First-principles data

formula	symmetry	theory	S$_{11}$ + S$_{12}$ at 0 K [1/TPa]	elastic compliance constant s$_{13}$ at T = 0 K [1/TPa]	elastic compliance constant s$_{33}$ at T = 0 K [1/TPa]
tetragonal ordered Mg$_{0.5}$Zn$_{0.5}$Se	#115	r²SCAN+rVV10	16.1	-10.1	25.6
tetragonal Ir$_2$CaGe$_2$	#139	r²SCAN	3.46	-1.31	6.22
IrAl3	P63/mmc	r²SCAN	2.26	-0.30	2.86